Formula  Space group  System  Functional  Remark  Result
Si (100)  #227  reconstructed surface, 7.69 × 7.69 Å in-plane cell, 19.0 Å slab cut between planes separated by 1.36 Å, silicon site 0.71 Å deeper than the outermost atom  r²SCAN  -  q_Bader -0.37 e; closest Si–Si separation 2.331 Å
TaN (100)  #225  15.4 Å slab, cut between atomic planes 2.20 Å apart, with Ta and N outermost on both sides, reconstructed in a cell of 4.40 × 4.40 Å, for the N atom 2.43 Å below the outermost atom  r²SCAN  in r2SCAN the structure is unstable, or nearly so, even before it's strained; may depend on the slab's thickness; r2SCAN probably overstates the clean faces' magnetism  q_Bader -1.80 e; d_min(N-Ta) 2.08 Å
TaC (111)  #225  stepped cleavage, slab 15.5 Å thick, in-plane lattice vectors of 6.31 and 6.31 Å at 60° to each other, top carbon atom of one face  r²SCAN  -  q_Bader -1.53 e; d_min(C-Ta) 2.073 Å
PbTe (110)  #225  16.2 Å slab model cleaved along a stepped path, 6.54 Å by 9.24 Å cell, Pb atom 0.28 Å deeper than the atom nearest the vacuum  r²SCAN  -  q_Bader 0.71 e; d_min(Pb-Te) 3.032 Å
MoSi2 (100)  #139  structure type C11b, slab: 16.0 Å, cut: stepped, surface cell: 3.20 × 15.63 Å, site: Si, depth below topmost atom: 0.03 Å  r²SCAN  -  q_Bader -0.14 e; closest Si–Si separation 2.496 Å
NaCl (111)  #225  stepped cleavage, slab 16.2 Å thick, in-plane lattice vectors of 7.92 and 7.92 Å at 60° to each other, chlorine atom 1.31 Å deeper than the top atom of one face  r²SCAN  may depend on the slab's thickness  q_Bader -0.88 e; d_min(Cl-Na) 2.583 Å
RuAl (100)  #221  17.9 Å slab, cut between atomic planes 1.49 Å apart, with Ru outermost on one side and Al on the other, reconstructed in a cell of 4.22 × 4.22 Å, on the side cut with Al outermost, for the outermost Al atom  r²SCAN  r2SCAN probably overstates the clean faces' magnetism  q_Bader 1.66 e; d_min(Al-Ru) 2.437 Å; magnetic moment on the atom 0.00 Bohr magnetons
TiN (111)  #225  stepped cleavage, slab 17.1 Å thick, in-plane lattice vectors of 5.98 and 5.98 Å at 60° to each other, titanium atom 2.16 Å deeper than the top atom of one face  r²SCAN  r2SCAN probably overstates the clean faces' magnetism  q_Bader 1.62 e; d_min(Ti-N) 2.077 Å
NiAl  Pm-3m  (211) surface, 16.3 Å slab, with a stepped cut in a cell of 4.95 × 8.09 Å, for the Al atom 2.10 Å below the outermost atom  r²SCAN  -  q_Bader 1.65 e; d_min(Al-Ni) 2.441 Å
HfO2  P21/c  (001) surface, baddeleyite structure, axes a < b < c, β = 100°, 15.6 Å slab, cut between atomic planes 0.21 Å apart, with O outermost on both sides, reconstructed in a cell of 5.11 × 10.36 Å, on one of the slab's two faces, for the O atom 0.35 Å below the outermost atom  r²SCAN  -  q_Bader -1.26 e; d_min(O-Hf) 1.943 Å
PtAl2 (100)  #225  fluorite-type structure, 17.7 Å slab, with a stepped cut in a cell of 4.17 × 8.34 Å, on one of the slab's two faces, for the Al atom 2.27 Å below the outermost atom  r²SCAN  -  q_Bader 1.84 e; d_min(Al-Pt) 2.661 Å
RhAl (111)  #221  15.5 Å slab with stepped termination, surface cell a = 4.21 Å, b = 7.29 Å, outermost Rh site  r²SCAN  -  q_Bader -1.54 e; d_min(Rh-Al) 2.372 Å
HfN  Fm-3m  (110) surface, 16.0 Å slab, with a stepped cut in a cell of 4.52 × 6.40 Å, for the N atom 1.51 Å below the outermost atom  r²SCAN  r2SCAN probably overstates the clean faces' magnetism  q_Bader -1.85 e; d_min(N-Hf) 2.057 Å; magnetic moment on the atom 0.01 Bohr magnetons